compound, symmetry, case, functional, strain-induced change in total energy [meV per atom], half-trace of the in-plane stress tensor (compression negative) [GPa]
Ge3Si, P63mc, -2.4% equibiaxial strain in (0001), PBEsol, 15.78, -4.925